DFT results

Crystal, Symmetry, Functional, Remark, Result
Mg4VO5, C2/m, r²SCAN+U, -, max. atomic moment 2.20 μB; spontaneous magnetization 0.00 T; ferromagnetic stabilization energy relative to the lowest competing magnetic order -142 meV per magnetic atom
MnBO3, "C2/c, monoclinic", r²SCAN+U, -, max. atomic moment 3.41 μB; spontaneous magnetization 1.02 T; ferromagnetic stabilization energy relative to the lowest competing magnetic order 8 meV per magnetic atom
MnFe, "Pmma, orthorhombic", r2SCAN meta-GGA, -, max. atomic moment 3.62 μB; spontaneous magnetization 0.00 T; unsigned degree of spin polarisation at EF 0.00 %
Li6Mn15O32, "P-1, triclinic", r²SCAN+U, the magnetic order is undecided, max. atomic moment 3.30 μB; spontaneous magnetization 0.38 T; unsigned degree of spin polarisation at EF 0.00 %; ferromagnetic stabilization energy relative to the lowest competing magnetic order -1 meV per magnetic atom
CePt2In6Pb, "I4/mmm, tetragonal", r²SCAN+rVV10, the magnetic order is undecided, max. atomic moment 0.97 μB; spontaneous magnetization 0.00 T; unsigned degree of spin polarisation at EF 0.00 %; ferromagnetic stabilization energy relative to the lowest competing magnetic order -2 meV per magnetic atom
KV4O8, I4/m, r2SCAN meta-GGA, -, max. atomic moment 0.99 μB; spontaneous magnetization 0.41 T; unsigned degree of spin polarisation at EF 100 %; ferromagnetic stabilization energy relative to the lowest competing magnetic order 16 meV per magnetic atom
ReCo5Al4, "P4/mmm, tetragonal", r2SCAN meta-GGA, -, max. atomic moment 1.25 μB; spontaneous magnetization 0.00 T; unsigned degree of spin polarisation at EF 0.00 %; ferromagnetic stabilization energy relative to the lowest competing magnetic order -19 meV per magnetic atom
SmVO3, "Pnma, orthorhombic", r²SCAN+U+rVV10, 4f moments left out, max. atomic moment 1.46 μB; spontaneous magnetization 0.00 T; ferromagnetic stabilization energy relative to the lowest competing magnetic order -32 meV per magnetic atom
Y16Al15VO48, "P-1, triclinic", r²SCAN0, the magnetic order is undecided, max. atomic moment 1.50 μB; spontaneous magnetization 0.03 T
Ba6IrO2, "C2/c, monoclinic", r²SCAN+rVV10, -, max. atomic moment 0.02 μB; spontaneous magnetization 0.02 T; unsigned degree of spin polarisation at EF 10 %
Sc5Si2Te2, "Cmce, orthorhombic", r2SCAN meta-GGA, -, max. atomic moment 0.39 μB; spontaneous magnetization 0.12 T; unsigned degree of spin polarisation at EF 6 %
Mg3HgFe4P16O48, "P2, monoclinic", r²SCAN+U, -, max. atomic moment 3.47 μB; spontaneous magnetization 0.00 T; ferromagnetic stabilization energy relative to the lowest competing magnetic order -2 meV per magnetic atom
ZnMnO(AsO4), "Pnma, orthorhombic", r²SCAN+U, -, max. atomic moment 3.37 μB; spontaneous magnetization 0.46 T; ferromagnetic stabilization energy relative to the lowest competing magnetic order 1 meV per magnetic atom
Ba2PbOsO6, "C2/m, monoclinic", r2SCAN meta-GGA, -, max. atomic moment 0.90 μB; spontaneous magnetization 0.15 T; unsigned degree of spin polarisation at EF 100 %; ferromagnetic stabilization energy relative to the lowest competing magnetic order 6 meV per magnetic atom
Hf7Ru(P2O7)8, "P1, triclinic", PBE0, the magnetic order is undecided, max. atomic moment 1.17 μB; spontaneous magnetization 0.02 T
Fe5RhGa6, "Cmmm, orthorhombic", r2SCAN meta-GGA, -, max. atomic moment 2.77 μB; spontaneous magnetization 0.12 T; unsigned degree of spin polarisation at EF 6 %; ferromagnetic stabilization energy relative to the lowest competing magnetic order -120 meV per magnetic atom
Hf2TcSi2, "P4/mbm, tetragonal", r2SCAN meta-GGA, the magnetic order is undecided, max. atomic moment 0.28 μB; spontaneous magnetization 0.05 T; unsigned degree of spin polarisation at EF 35 %; ferromagnetic stabilization energy relative to the lowest competing magnetic order 1.2 meV per magnetic atom
NaUCl6, "P-31c, trigonal", r²SCAN+rVV10, the magnetic order is undecided, max. atomic moment 1.09 μB; spontaneous magnetization 0.05 T; ferromagnetic stabilization energy relative to the lowest competing magnetic order 0.0 meV per magnetic atom
FeIr5, C2/m, revTPSS, -, max. atomic moment 2.60 μB; spontaneous magnetization 0.00 T; unsigned degree of spin polarisation at EF 0.00 %
Y7Zr8TiN16, "P-1, triclinic", r2SCAN meta-GGA, -, max. atomic moment 0.59 μB; spontaneous magnetization 0.02 T; unsigned degree of spin polarisation at EF 3 %; ferromagnetic stabilization energy relative to the lowest competing magnetic order 12 meV per magnetic atom
VRe2O9, "Cmc2_1, orthorhombic", r²SCAN+rVV10, -, max. atomic moment 0.62 μB; spontaneous magnetization 0.00 T; ferromagnetic stabilization energy relative to the lowest competing magnetic order -12 meV per magnetic atom
Rb2VO3, "Cmcm, orthorhombic", r²SCAN+rVV10, the magnetic order is undecided, max. atomic moment 0.74 μB; spontaneous magnetization 0.12 T; ferromagnetic stabilization energy relative to the lowest competing magnetic order 0.0 meV per magnetic atom
Fe2Ge3O8, "C2/m, monoclinic", r²SCAN+U, -, max. atomic moment 3.37 μB; spontaneous magnetization 0.00 T; ferromagnetic stabilization energy relative to the lowest competing magnetic order -2 meV per magnetic atom
MnAuO2, "C2/m, monoclinic", r²SCANh, -, max. atomic moment 3.33 μB; spontaneous magnetization 0.00 T; ferromagnetic stabilization energy relative to the lowest competing magnetic order -35.5 meV per magnetic atom